compound & symmetry & method & result \\
\hline
Ti$_4$MoPd & P4/mmm, tetragonal & DFT (r2SCAN) & interband ε2 (3 eV) 15; interband ε2 (5 eV) 11 \\
NiAu$_3$Zn & Cmcm, orthorhombic & DFT (r2SCAN) & interband ε2 (0.5 eV) 30; interband ε2 (0.75 eV) 17; interband ε2 (1 eV) 19; interband ε2 (1.25 eV) 21; interband ε2 (1.5 eV) 19; interband ε2 (2 eV) 17 \\
Zr$_5$CS$_5$ & C2/m, monoclinic & DFT (r2SCAN) & interband ε2 (3 eV) 3.7; interband ε2 (5 eV) 7.8 \\
Mn$_2$GaGe & I4mm, tetragonal & DFT (r2SCAN) & interband ε2 (0.5 eV) 28; interband ε2 (0.75 eV) 31; interband ε2 (1 eV) 39; interband ε2 (1.25 eV) 34; interband ε2 (1.5 eV) 23; interband ε2 (2 eV) 26 \\
BaIrPdGa$_2$ & P4/nmm, tetragonal & DFT (r2SCAN) & interband ε2 (3 eV) 9.9; interband ε2 (5 eV) 4.6 \\
La$_3$Pd$_2$Ag$_9$ & Immm, orthorhombic & DFT (r2SCAN) & interband ε2 (0.5 eV) 86; interband ε2 (0.75 eV) 53; interband ε2 (1 eV) 39; interband ε2 (1.25 eV) 28; interband ε2 (1.5 eV) 17; interband ε2 (2 eV) 11 \\
Ca2Ni4GaP3 & P-4m2 & DFT (r2SCAN) & interband ε2 (3 eV) 6.4; interband ε2 (5 eV) 8.4 \\
Ca2Cu7Al12 & P-3 & DFT (r2SCAN) & interband ε2 (3 eV) 15; interband ε2 (5 eV) 4.6 \\
Ca$_2$RhCu$_3$ & R$\bar{3}$m, rhombohedral & DFT (r2SCAN) & interband ε2 (3 eV) 8.2; interband ε2 (5 eV) 5.4 \\
Y$_8$Pt$_3$Se$_4$S & R$\bar{3}$m, rhombohedral & DFT (r2SCAN) & interband ε2 (3 eV) 5.0; interband ε2 (5 eV) 6.8 \\
Sc$_5$Rh$_6$Ga & Immm, orthorhombic & DFT (r2SCAN) & interband ε2 (0.5 eV) 98; interband ε2 (0.75 eV) 61; interband ε2 (1 eV) 49; interband ε2 (1.25 eV) 31; interband ε2 (1.5 eV) 21; interband ε2 (2 eV) 12 \\
Y$_5$Ag$_4$Ga & P4/mmm, tetragonal & DFT (r2SCAN) & interband ε2 (0.5 eV) 84; interband ε2 (0.75 eV) 53; interband ε2 (1 eV) 23; interband ε2 (1.25 eV) 18; interband ε2 (1.5 eV) 15; interband ε2 (2 eV) 11 \\
CrFeRuGe & F-43m & DFT (r2SCAN) & interband ε2 (3 eV) 29; interband ε2 (5 eV) 11 \\
Nb$_4$Ir$_5$Al & P4/mmm, tetragonal & DFT (r2SCAN) & interband ε2 (0.5 eV) 56; interband ε2 (0.75 eV) 31; interband ε2 (1 eV) 14; interband ε2 (1.25 eV) 8.0; interband ε2 (1.5 eV) 9.2; interband ε2 (2 eV) 23 \\
Sr$_3$YAg$_4$ & P4/mmm, tetragonal & DFT (r2SCAN) & interband ε2 (0.5 eV) 45; interband ε2 (0.75 eV) 18; interband ε2 (1 eV) 11; interband ε2 (1.25 eV) 7.1; interband ε2 (1.5 eV) 5.1; interband ε2 (2 eV) 6.3 \\
NiPd$_2$Sb$_4$ & C2/m, monoclinic & DFT (r2SCAN) & interband ε2 (3 eV) 13; interband ε2 (5 eV) 5.3 \\